Simulation summary

r2SCAN+rVV10 gives K₂CaPbO₄ (space group P2/c) a formation energy from the elements of -1.9 eV atom⁻¹.
DFT-r2SCAN predicts that cobalt disulfide (space group Pa3̄) has a formation energy from the elements of -0.5 eV atom⁻¹. As measured, it has a formation enthalpy of -134 kJ/mol (cubic).
r2SCAN+rVV10 gives Ag2HgGeTe2Se2 (space group C2) a formation energy from the elements of -0.1 eV atom⁻¹.
r2SCAN+rVV10 predicts that Hf₅AgSn₃ (space group P6₃/mcm) has a formation energy from the elements of -0.4 eV atom⁻¹.
DFT-HSE06 predicts that TlZnF₃ (space group Pm3̄m) has a formation energy from the elements of -2.2 eV atom⁻¹.
DFT-r2SCAN gives Rh4B (space group P4/mbm) (no spin) a formation energy from the elements of 0.1 eV atom⁻¹.
DFT-r2SCAN gives RaBa₅Ta₃₆O₉₆ (space group C2) a formation energy from the elements of -3.2 eV atom⁻¹.
DFT-r2SCAN predicts that Cu2In2Te3S (space group C2) has a formation energy from the elements of -0.4 eV atom⁻¹.